K2Ni2PtO6 [R3] by r²SCAN => net spin moment 0.0 μ_B/atom
Hf3Ni3Pb2Bi [Imm2] by r²SCAN => net spin moment 0.0 μ_B/atom
Lu2Co5B4 [Fmmm] by r²SCAN (remark: the magnetic order is undecided) => net spin moment 0.0 μ_B/atom
NaNd2OsO6 [P21/c] by r²SCAN (remark: 4f moments left out) => net spin moment 0.0 μ_B/atom
Mn2SiP3 [Imm2] by r²SCAN => net spin moment 0.0 μ_B/atom
PmAu4Zn2 [I4/mmm] by PBEsol (remark: 4f moments left out) => net spin moment 0.0 μ_B/atom
La2BeO4 [P21/m] by r²SCAN => net spin moment 0.0 μ_B/atom
KCuPdO2 [Imma] by r²SCAN => net spin moment 0.0 μ_B/atom
Ca2TaMoO6 [P21/m] by r2SCAN+U => net spin moment 0.0 μ_B/atom
K4NiO4 [P42/nmc] by r²SCAN => net spin moment 0.0 μ_B/atom
PuSBr [Pmmn] by r2SCAN+rVV10 => net spin moment 0.0 μ_B/atom
1T-PdSe2 by rev-vdW-DF2 => net spin moment 0.0 μ_B/atom
ErBi2O4Cl [P4/mmm] by PBE (remark: 4f moments left out) => net spin moment 0.0 μ_B/atom
SrIrIn2 [Cmcm] by r²SCAN => net spin moment 0.0 μ_B/atom
GdPtAu [Pnma] by r²SCAN (remark: the magnetic order is undecided) => net spin moment 0.0 μ_B/atom
Tl2SrMoO5 [I4mm] by r²SCAN => net spin moment 0.0 μ_B/atom
Zn3CoO4 [Pmn21] by r²SCAN => net spin moment 0.0 μ_B/atom
LaAuS2 [P63/mmc] by r²SCAN => net spin moment 0.0 μ_B/atom
NaPF6 [P312] by r²SCAN => net spin moment 0.0 μ_B/atom
RbNaTi2O5 [Cm] by r2SCAN+rVV10 => net spin moment 0.0 μ_B/atom
Rb2MgBr2Cl2 [I4/mmm] by r2SCAN+rVV10 => net spin moment 0.0 μ_B/atom
AlGe2O5(OH) [P-1] by r²SCAN => net spin moment 0.0 μ_B/atom
SrBiO2Br [Cmmm] by r2SCAN+rVV10 => net spin moment 0.0 μ_B/atom
EuOCl [P4/nmm] by r2SCAN+rVV10 => net spin moment 2.0 μ_B/atom
TlMnScSe3 [R3m] by r²SCAN => net spin moment 0.0 μ_B/atom
Y2Cu2O5 [I41/amd] by r²SCAN => net spin moment 0.0 μ_B/atom
Hf3BN [R-3m] by r²SCAN => net spin moment 0.0 μ_B/atom
Nb2RuB6 [P6/mmm] by r²SCAN => net spin moment 0.0 μ_B/atom
KBeP [P63/mmc] by r2SCAN+rVV10 => net spin moment 0.0 μ_B/atom
Fe4CoIr3 [P4/mmm] by PBE => net spin moment 0.0 μ_B/atom
K2LiPS4 [P-42m] by HSE06 => net spin moment 0.0 μ_B/atom
YPtCl7 [R3] by r2SCAN+D4 => net spin moment 0.0 μ_B/atom